{"compound": "trigonal HgZnO2", "space_group": "No. 156", "system": "(11-20) facet, 8.3 Å thick film", "method": "DFT (PBEsol)", "calculated bandgap energy [eV]": 0.99}
{"compound": "monoclinic TiHf2NbO8", "space_group": "No. 12", "method": "r2SCAN meta-GGA", "calculated bandgap energy [eV]": 0.22}
{"compound": "tetragonal CdBe4Se5", "space_group": "No. 119", "method": "DFT (PBEsol)", "calculated bandgap energy [eV]": 2.22}
{"compound": "Sn4SiGe3O16", "space_group": "Pmm2", "method": "DFT-LDA", "calculated bandgap energy [eV]": 0.71}